Computed values

PBEsol predicts that AgCuGa2O4 (space group P-6m2) has a lowest zone-center optical phonon frequency (negative if imaginary) of 46.81 cm⁻¹.
PBEsol gives Cs2F6Pd (space group Fm-3m) a lowest zone-center optical phonon frequency (negative if imaginary) of 60.13 cm⁻¹, a mean clamped-ion dielectric constant of 2.384, a static refractive index n(0) averaged over directions of 1.544 and a birefringence Δn (ne − no) of 0.000.
HSE06 gives IrNi (space group I41/amd) a lowest zone-center optical phonon frequency (negative if imaginary) of 141.2 cm⁻¹.
PBEsol predicts that Al6Cu3Rh (space group P3m1) has a lowest zone-center optical phonon frequency (negative if imaginary) of 86.49 cm⁻¹.